First-principles data

- wurtzite GaN (space group P63mc), Cr on Ga's site, charge -1, spin 2, about C3v symmetry, nucleus: Ga with 4 N at 1.92 to 1.97 Å, 3.17 Å from the atom with the most spin, mean of 3 alike: DD-PBE0 on HSE06 geometries e²qQ/h for ⁶⁹Ga -10.3 MHz, N↑ − N↓ in the atom's Voronoi cell 0.011 electrons